Calculated properties

## HfGe₂O₆ (space group C2/c)
r2SCAN meta-GGA results
C11: 146 GPa
C12: 73.1 GPa
C13: 42.6 GPa
C22: 160 GPa
C23: 57.8 GPa
C33: 162 GPa

## C16H8Cl2N6NiO4 (space group P-1)
r2SCAN+rVV10 results
C24: -1.7 GPa
C25: 0.0 GPa
C26: -9.5 GPa
C34: -0.4 GPa
C35: -26.0 GPa
C36: -7.1 GPa

## Zr8C3ON4 (space group R-3m)
r2SCAN meta-GGA results
C11: 452 GPa
C12: 128 GPa
C13: 147 GPa
C33: 440 GPa
C44: 179 GPa
C14: -22.3 GPa

## BaAg₂SiSe₃S (space group P1)
r2SCAN+rVV10 results
C44: 17.1 GPa
C55: 16.8 GPa
C66: 20.5 GPa
C14: -5.1 GPa
C15: 7.6 GPa
C16: -8.4 GPa

## Ti12AuGa3 (space group Pmmm)
r2SCAN meta-GGA results
C11: 236 GPa
C12: 65.6 GPa
C13: 68.7 GPa
C22: 241 GPa
C23: 62.4 GPa
C33: 229 GPa

## TiIr₃Zn₂ (space group Cmmm)
r2SCAN meta-GGA results
C44: 134 GPa
C55: 132 GPa
C66: 76.6 GPa

## Rh₄Ir₃Zn (space group C2/m)
r2SCAN meta-GGA results
C44: 186 GPa
C55: 125 GPa
C66: 195 GPa
C15: -26.7 GPa
C25: 0.1 GPa
C35: 41.2 GPa

## Ag₈Sb₅As₃S₁₆ (space group P1)
r2SCAN meta-GGA results
C24: -7.1 GPa
C25: -0.5 GPa
C26: 0.2 GPa
C34: -8.8 GPa
C35: 0.8 GPa
C36: 0.4 GPa